Calculations on LiAlO2 (lithium aluminate) [I-42d, #122] (I-4 ordering) with RPA@r2SCAN yield a relative energy vs. I-42d ordering of -0.003 meV atom⁻¹.

Calculations on CdSiAs2 (cadmium silicon arsenide) [Amm2, #38] with PBEsol+D3(BJ) (remark: doubtful: it includes the strain energy of another functional's geometry) yield a relative energy vs. I-42d ordering of 137.1 meV atom⁻¹.

With PET-OMat-S (machine-learned potential), we obtain for AgAlS2 (silver aluminum sulfide) [P-4m2, #115] a relative energy vs. I-42d ordering of 33.53 meV atom⁻¹.

Calculations on ordered In0.5Al0.5Bi [Amm2, #38] with r2SCAN0 (remark: doubtful: it includes the strain energy of another functional's geometry) yield a relative energy vs. I-42d ordering of 8.684 meV atom⁻¹.

With DFT (PBEsol), we obtain for In2SeSn [Pmm2, #25] a relative energy vs. I-42d ordering of 34.20 meV atom⁻¹.

Calculations on ordered Mg0.5Zn0.5Se [Pmm2, #25] with MS2 (remark: doubtful: it includes the strain energy of another functional's geometry) yield a relative energy vs. I-42d ordering of 4.615 meV atom⁻¹.

With HSEsol, we obtain for ordered MgS0.5Te0.5 [P-4m2, #115] (remark: doubtful: it includes the strain energy of another functional's geometry) a relative energy vs. I-42d ordering of 26.14 meV atom⁻¹.

With HSE06 hybrid DFT, we obtain for LiGaS2 (lithium thiogallate) [Pmn2_1, #31] (remark: doubtful: it includes the strain energy of another functional's geometry) a relative energy vs. I-42d ordering of 102.2 meV atom⁻¹.

Calculations on AgGaSe2 (silver gallium selenide) [Pmn2_1, #31] with r2SCAN meta-GGA (remark: doubtful: it includes the strain energy of another functional's geometry) yield a relative energy vs. I-42d ordering of 88.81 meV atom⁻¹.

With r2SCAN-L, we obtain for Ga2SeSi [Cm, #8] a relative energy vs. I-42d ordering of 57.37 meV atom⁻¹.

With DFT (PBEsol), we obtain for InGaBi2 [Ama2] a relative energy vs. I-42d ordering of 5.882 meV atom⁻¹.

Calculations on Hf2P2PdRu [Pmm2, #25] with r2SCAN-L (remark: doubtful: it includes the strain energy of another functional's geometry) yield a relative energy vs. I-42d ordering of 3.140 meV atom⁻¹.

Calculations on BeSb2Si [Aem2, #39] with HSE06 hybrid DFT (remark: doubtful: it includes the strain energy of another functional's geometry) yield a relative energy vs. I-42d ordering of 29.20 meV atom⁻¹.

Calculations on ZnSnAs2 (zinc tin arsenide) [Amm2, #38] with DFT-LDA (remark: doubtful: it includes the strain energy of another functional's geometry) yield a relative energy vs. I-42d ordering of 43.27 meV atom⁻¹.

With SevenNet-0 (machine-learned potential), we obtain for ordered AlP0.5Sb0.5 [Ama2, #40] a relative energy vs. I-42d ordering of 16.34 meV atom⁻¹.

Calculations on AgAlSe2 [Amm2] with mBEEF (remark: doubtful: it includes the strain energy of another functional's geometry) yield a relative energy vs. I-42d ordering of 155.5 meV atom⁻¹.

With DFT (PBEsol), we obtain for In2GeS [Pmn21] a relative energy vs. I-42d ordering of 33.31 meV atom⁻¹.

With MACE-MPA-0 (machine-learned potential), we obtain for CuInS2 (copper indium sulfide) [Fdd2, #43] (I-4 ordering) a relative energy vs. I-42d ordering of 0.000 meV atom⁻¹.

Calculations on AgAlTe2 (silver aluminum telluride) [Cm, #8] with OFR2 (remark: doubtful: it includes the strain energy of another functional's geometry) yield a relative energy vs. I-42d ordering of 115.8 meV atom⁻¹.

Calculations on GaNiSe2 [Pmm2, #25] with SOGGA (remark: doubtful: it includes the strain energy of another functional's geometry) yield a relative energy vs. I-42d ordering of -5.286 meV atom⁻¹.

With DFT-LDA, we obtain for AgInTe2 [Amm2] (remark: doubtful: it includes the strain energy of another functional's geometry) a relative energy vs. I-42d ordering of 58.88 meV atom⁻¹.

Calculations on ordered Ga0.5Al0.5Bi [Cm, #8] with DFT (PBEsol) yield a relative energy vs. I-42d ordering of -1.459 meV atom⁻¹.

Calculations on ZnGeAs2 (zinc germanium arsenide) [Pmm2, #25] with DFT (PBEsol) yield a relative energy vs. I-42d ordering of 23.22 meV atom⁻¹.

Calculations on Hf2Pt2GaBi [Pmm2] with HSE06 hybrid DFT (remark: doubtful: it includes the strain energy of another functional's geometry) yield a relative energy vs. I-42d ordering of 27.16 meV atom⁻¹.